RuAl (space group Pm-3m), He trapped at a vacancy of Al / r2SCAN+rVV10 on rescaled r2SCAN geometries (remark: not checked against measurements; the lone vacancy reconstructs, with one Ru atom moved from its own site to a site of Al) / log10 of the vacancies per host atom needed to trap half of the He (100 °C): -41.0 / log10 of the vacancies per host atom needed to trap half of the He (400 °C): -22.7 / log10 of the vacancies per host atom needed to trap half of the He (800 °C): -14.2
tantalum nitride (space group #187), He bound to the Ta vacancy / PBEsol on rescaled r2SCAN geometries (remark: not checked against measurements) / log10 of the vacancies per host atom needed to trap half of the He (100 °C): -54.3 / log10 of the vacancies per host atom needed to trap half of the He (400 °C): -30.5 / log10 of the vacancies per host atom needed to trap half of the He (800 °C): -19.4